* rhombohedral Sc₄Sb₃AsO₁₂ [No. 160]: HSE ΔH_mix relative to ScAsO₃ (R3m) and ScSbO₃ (R3m) 2.179 meV/atom